First-principles data

We ran r2SCAN on orthorhombic Ag7 Au2 In2 Sn1 in No. 38 and found that its electronic DOS in a window of about ±0.4 eV centered on the Fermi energy is 0.253 states/eV per atom.